{"compound": "Sc2SeTe2", "space_group": "P-6m2, hexagonal", "method": "PET-OMat-S (machine-learned potential)", "lowest optical phonon at the zone centre (negative if imaginary) [cm⁻¹]": 51.94}
{"compound": "Ti3Cr2N5", "space_group": "C2/m, monoclinic", "method": "PET-OMat-S (machine-learned potential)", "lowest optical phonon at the zone centre (negative if imaginary) [cm⁻¹]": 108.4}